DFT results

PdLaAs (P63/mmc), (11-20) surface plane, 4.4 Å thick layer; PBEsol; CBM depth below vacuum: 3.6 eV